## potassium–niobium neutral-atom pair in isolation, lowest electronic state found, classical scattering by the repulsive part of the potential, Nb striking K at rest, by laboratory energy
scalar-relativistic r2SCAN results
remark: not checked against measurements
nuclear stopping cross section (at 338 eV): 586 eV Å²
nuclear stopping cross section (at 1013 eV): 1050 eV Å²
nuclear stopping cross section (at 3376 eV): 1800 eV Å²
nuclear stopping cross section (at 10129 eV): 2590 eV Å²

## nitrogen–titanium neutral-atom pair in isolation, lowest electronic state found, classical scattering by the repulsive part of the potential, Ti striking N at rest, by laboratory energy
scalar-relativistic r2SCAN results
remark: not checked against measurements
nuclear stopping cross section (at 442 eV): 299 eV Å²
nuclear stopping cross section (at 1325 eV): 534 eV Å²
nuclear stopping cross section (at 4417 eV): 814 eV Å²
nuclear stopping cross section (at 13252 eV): 979 eV Å²

## bromine–osmium neutral-atom pair in isolation, lowest electronic state found, classical scattering by the repulsive part of the potential, Os striking Br at rest, by laboratory energy
scalar-relativistic r2SCAN results
remark: not checked against measurements
nuclear stopping cross section (at 338 eV): 681 eV Å²
nuclear stopping cross section (at 1014 eV): 1340 eV Å²
nuclear stopping cross section (at 3381 eV): 2530 eV Å²
nuclear stopping cross section (at 10142 eV): 4220 eV Å²

## an isolated pair of neutral Tc and In atoms, lowest electronic state found, classical scattering by the repulsive part of the potential, In striking Tc at rest, by laboratory energy
scalar-relativistic r2SCAN results
remark: not checked against measurements
nuclear stopping cross section (at 217 eV): 564 eV Å²
nuclear stopping cross section (at 652 eV): 1070 eV Å²
nuclear stopping cross section (at 2173 eV): 2000 eV Å²
nuclear stopping cross section (at 6518 eV): 3300 eV Å²

## fluorine–antimony neutral-atom pair in isolation, lowest electronic state found, classical scattering by the repulsive part of the potential, F striking Sb at rest, by laboratory energy
scalar-relativistic r2SCAN results
remark: not checked against measurements
nuclear stopping cross section (at 116 eV): 87.6 eV Å²
nuclear stopping cross section (at 347 eV): 158 eV Å²
nuclear stopping cross section (at 1156 eV): 259 eV Å²
nuclear stopping cross section (at 3468 eV): 360 eV Å²

## potassium–bromine neutral-atom pair in isolation, lowest electronic state found, classical scattering by the repulsive part of the potential, Br striking K at rest, by laboratory energy
scalar-relativistic r2SCAN results
remark: not checked against measurements
nuclear stopping cross section (at 304 eV): 568 eV Å²
nuclear stopping cross section (at 913 eV): 983 eV Å²
nuclear stopping cross section (at 3044 eV): 1570 eV Å²
nuclear stopping cross section (at 9131 eV): 2280 eV Å²

## niobium–cesium neutral-atom pair in isolation, lowest electronic state found, classical scattering by the repulsive part of the potential, Cs striking Nb at rest, by laboratory energy
scalar-relativistic r2SCAN results
remark: not checked against measurements
nuclear stopping cross section (at 243 eV): 682 eV Å²
nuclear stopping cross section (at 729 eV): 1280 eV Å²
nuclear stopping cross section (at 2431 eV): 2300 eV Å²
nuclear stopping cross section (at 7292 eV): 3700 eV Å²

## an isolated pair of neutral Ar and Nb atoms, lowest electronic state found, classical scattering by the repulsive part of the potential, Nb striking Ar at rest, by laboratory energy
scalar-relativistic r2SCAN results
remark: not checked against measurements
nuclear stopping cross section (at 333 eV): 585 eV Å²
nuclear stopping cross section (at 998 eV): 1040 eV Å²
nuclear stopping cross section (at 3326 eV): 1750 eV Å²
nuclear stopping cross section (at 9977 eV): 2510 eV Å²